Computed values

| Compound | System | Theory | Remark | Result |
|---|---|---|---|---|
| amorphous In-Zn-O with In:Zn = 1:1 | O atom (neighbours In at 2.05 Å (which has 5 O), In at 2.05 Å (5 O), In at 2.08 Å (6 O)), defect-free, quenched sample 2, 1 eV broadening, energy scale calibrated to ZnO's measured peak | r²SCAN with a full core hole | not checked against measurements; a learned potential made the glass | peak absorption cross section at the oxygen K edge (1st peak out of 3) 0.84 Mb; O K-edge absorption cross section at the 2nd of 3 peaks 0.83 Mb; O K-edge XANES peak cross-section (peak 3 of 3) 0.40 Mb |
| am-InGaZnO4 | O atom (neighbours Ga at 1.85 Å (which has 4 O), Ga at 1.89 Å (4 O), In at 2.15 Å (6 O); 2.51 Å from the defect) at an O vacancy (charge +2; the missing O was bonded to 2 Ga and 1 Zn; nearest metals Zn at 1.6 Å, Ga at 2.3 Å, Ga at 2.3 Å, Ga at 2.6 Å and Ga at 3.2 Å), 1 eV broadening, energy scale calibrated to ZnO's measured peak | r²SCAN with a full core hole | not checked against measurements; a learned potential made the glass | peak absorption cross section at the oxygen K edge (1st peak out of 2) 1.48 Mb; O K-edge absorption cross section at the 2nd of 2 peaks 0.73 Mb |